crystal; space group; system; theory; remark; result; observed
BaSrF2Cl2; Imma; -; PET-MAD-S 1.6+D3(BJ) (machine-learned potential); -; V/N 21.4 Å3/atom; -
HfZr2N3; P-3m1; fluorine at the nitrogen position (next to 6 Zr), 16.7% F doping; DFT (PBE); -; DOS within ~0.4 eV of EF 0.397 states/eV per atom; -
HfNb3N4; Imm2; neutral niobium monovacancy (site 1 of 2), supercell size: 32 atoms; DFT (PBEsol); -; "average displacement of first-nearest-neighbor atoms away from the defect site 0.058 Å; largest host-atom relaxation distance 0.098 Å"; -
InGa3Se2S2; P3m1; Sb substituting for Se (site 1 of 2), 1 in 8; vdW-DF; doubtful: it includes the strain energy of another functional's geometry; ΔE_sub 2.10 eV; -
KSn3P3; Pnma; -; PET-OMAD-S (machine-learned potential); -; E_f -0.20 eV per atom; -
Ti2Sn2S5Te3; Pm; chlorine at the sulfur position (site 4 of 5), 10% Cl doping; PBE+D3(BJ); -; "a-axis length 6.566 Å; cell parameter along the b axis 3.630 Å; c 12.20 Å; doped-site bond distance d_avg, averaged over the 3 nearest neighbours 2.724 Å; volume change per atom 2.081 %"; -
rhombohedral MoS2; -; two-dimensional (2D) nanosheet, number of layers: 1; PBE+D3(BJ); -; EA 4.10 eV; MoS2 (P63/mmc): electron affinity = 4 eV
CsCl-type TlI; Pm-3m; (110) surface plane, 8.9 Å thick film; DFT (PBEsol); -; surface energy per unit area 0.14 J m⁻²; -